DFT results

LaW$_9$O$_{28}$ (P6mm) | r²SCAN+U | net moment: 0.03 μB/atom
MnPd$_3$Au$_2$ (Cmmm) | r²SCAN | net moment: 0.00 μB/atom